DFT results

When the (100) surface of MgNd2Ni2 (P4/mbm) (3.7 Å film) is calculated with r2SCAN meta-GGA, the E_surf is 1.0 J/m2.

We ran rev-vdW-DF2 on the (10-10) surface of Sc3Pt2Ag3 (P-62m) (6.3 Å film) (remark: doubtful: it includes the strain energy of another functional's geometry) and found that its E_surf is 1.9 J/m2.

We ran PET-MAD-S 1.6 (machine-learned potential) on a (10-10) slab of 2H-silver aluminium oxide (film thickness 12.5 Å) and found that its E_surf is 1.0 J/m2.

We ran r²SCAN+rVV10 on the (110) surface of RhNi4Al5 (P4/mmm) (6.1 Å film) (remark: doubtful: it includes the strain energy of another functional's geometry) and found that its E_surf is 2.0 J/m2.

We ran DFT (PBEsol) on a (100) slab of Ga2InP3 (C2, no. 5) (film thickness 11.8 Å) and found that its E_surf is 0.8 J/m2.

When a (11-20) slab of Zn2Au2YMg (P-3m1, no. 164) (film thickness 6.7 Å) is calculated with DFT (PBEsol), the E_surf is 1.3 J/m2.

We ran DFT (PBEsol) on a (0001) slab of alpha-quartz silicon(IV) oxide (P3_221, no. 154) (film thickness 7.3 Å) and found that its E_surf is 2.4 J/m2. When SiO2 (quartz, P3121) is measured, the mean surface energy is 0.78 J/m² (powder).

We ran DFT (PBEsol) on a (110) slab of Au4Si (I-42m, no. 121) (film thickness 8.0 Å) and found that its E_surf is 1.0 J/m2.

We ran r²SCAN+SOC on a (110) slab of AgAuZrHf (P4mm, no. 99) (film thickness 9.8 Å) and found that its E_surf is 1.6 J/m2.

When a (100) slab of Mo4W3Ta (Immm, no. 71) (film thickness 7.9 Å) is calculated with r2SCAN meta-GGA, the E_surf is 3.8 J/m2.

We ran DFT (PBEsol) on a (010) slab of AlZr2Si2 (C2/c, no. 15) (film thickness 5.2 Å) and found that its E_surf is 1.9 J/m2.

We ran r2SCAN meta-GGA on a (110) slab of AlMo4Nb5 (P4/mmm, no. 123) (film thickness 9.1 Å) and found that its E_surf is 2.5 J/m2.